Simulation summary

| Compound | Case | Method | Remark | Mean reaction energy per molecule [eV] | ΔE for re-adding the most weakly bound molecule to the layer [eV] |
|---|---|---|---|---|---|
| amorphous Al2O3 with 7.2 OH/nm² | full inhibitor layer of dichlorodimethylsilane (bound by SiMe2Cl2 + H* → SiC2H6Cl* + HCl), 1.11 nm² periodic slab, molecular surface concentration 3.6 nm⁻² | rev-vdW-DF2//r2SCAN+rVV10 | r2SCAN+rVV10 missed its lab check on layers' densities and losses; one patch of a glass that a learned potential made; the slab has a lower form | -0.36 | 0.12 |
| pristine Ru(0001) | full inhibitor layer of 2,2,6,6-tetramethyl-3,5-heptanedione (enol) (bound by Hthd → C11H19O2* + ½ H2), 1.57 nm² periodic slab, molecular surface concentration 1.9 nm⁻² | rev-vdW-DF2//r2SCAN+rVV10 | r2SCAN+rVV10 missed its lab check on layers' densities and losses | -1.15 | -0.53 |
| pristine W(110) | full inhibitor layer of 1,2,4-triazole (bound by triazole → C2H3N3*), 1.48 nm² periodic slab, molecular surface concentration 2.7 nm⁻² | r2SCAN+rVV10 | this method missed its lab check on layers' densities and losses; sensitive to the site | -4.96 | -4.54 |
| pristine Cu(110) | full inhibitor layer of aniline (bound by aniline → C6H6N* + ½ H2), 1.08 nm² periodic slab, molecular surface concentration 3.7 nm⁻² | r2SCAN+rVV10 | this method missed its lab check on layers' densities and losses | -1.19 | -1.17 |